DFT results

[r2SCAN with HSE06 band edges] sillimanite (Al2SiO5) (Pnma), B substituting for Si (B_Si) (remark: further charges may be stable): transition level above valence band (0/-1) = 1.80 eV, transition level below conduction band (0/-1) = 5.27 eV